First-principles data

Ni3AgCu2Sn2 [R3m] by DFT-PBEsol => formation energy -0.04 eV atom⁻¹
Ni2CoWMoSi4 [#5], C2 configuration, 0% heteroatomic pairs by DFT-HSE06 => computed energy gap 0.00 eV
Sn2CaBa3O9 [#164], (10-10) in-plane biaxial strain of -3%, no out-of-plane cell relaxation by DFT-r2SCAN => mean nearest-neighbor separation 2.202 Å, shortest Ba nearest-neighbour distance 2.896 Å, largest Ba–ligand distance in the first coordination shell 3.011 Å
ZnRuY2C [#123], (100) in-plane biaxial strain of +2%, no out-of-plane cell relaxation by r2SCAN+rVV10+SOC => electronic density of states near the Fermi level (within about 0.2 eV) 0.276 states/eV per atom